Simulation summary

triclinic Ra4BaThMo2O12 in P-1 by HSE => largest atom-resolved magnetic moment 0.46 Bohr magnetons, saturation magnetisation μ_0M_s 0.00 T, min(E_non-FM) − EFM -5 meV per magnetic atom
tetragonal chromium hafnium telluride (CrHfTe) in P4/nmm by r²SCAN+rVV10 => largest atom-resolved magnetic moment 3.46 Bohr magnetons, saturation magnetisation μ_0M_s 0.00 T, abs(P(EF)) 0.00 %, min(E_non-FM) − EFM -404 meV per magnetic atom
cubic scandium iron palladium antimonide (Sc4FePd3Sb4) in P-43m by r²SCAN+rVV10 => largest atom-resolved magnetic moment 2.07 Bohr magnetons, saturation magnetisation μ_0M_s 0.08 T, abs(P(EF)) 26 %, min(E_non-FM) − EFM 27 meV per magnetic atom
tetragonal indium osmium oxide (InOsO4) in P-42_1m by r²SCAN => largest atom-resolved magnetic moment 1.16 Bohr magnetons, saturation magnetisation μ_0M_s 0.00 T, min(E_non-FM) − EFM -194 meV per magnetic atom
double perovskite Sr2CrRuO6 in Fm-3m by r²SCAN => largest atom-resolved magnetic moment 2.14 Bohr magnetons, saturation magnetisation μ_0M_s 0.00 T, min(E_non-FM) − EFM -809.3 meV per magnetic atom
triclinic FeTiB2O6 in P1 by r²SCAN+U => largest atom-resolved magnetic moment 3.47 Bohr magnetons, saturation magnetisation μ_0M_s 0.00 T, min(E_non-FM) − EFM -1 meV per magnetic atom
triclinic TiGeRuO6 in P-1 by r²SCAN => largest atom-resolved magnetic moment 1.02 Bohr magnetons, saturation magnetisation μ_0M_s 0.00 T
rhombohedral cobalt silicide (Co9Si) in R-3m by r²SCAN => largest atom-resolved magnetic moment 2.08 Bohr magnetons, saturation magnetisation μ_0M_s 1.74 T, abs(P(EF)) 69 %, min(E_non-FM) − EFM 36 meV per magnetic atom